HSE06 run on vacancy-ordered double perovskite Rb₂PdBr₆ finished: calculated band-gap energy = 1.25 eV